WC gives trigonal Al4Mo3Ti5N4 (P3m1, No. 156) a mean density of states in a window of roughly ±0.4 eV centred on EF of 0.548 states/eV per atom. HSE06 hybrid DFT predicts that monoclinic RhSrO4 (C2/c, No. 15) has a maximum local spin moment of 1.340 Bohr magnetons. r2SCAN meta-GGA predicts that the (001) surface of CsKO (C2/m) (20.3 Å film) has an ionisation energy of 1.76 eV. DFT (PBEsol) gives rhombohedral ZnBe3TeS3 (R3m, No. 160) an average ε∞ of 6.272 and a n_avg (long-wavelength limit, mean over directions) of 2.504.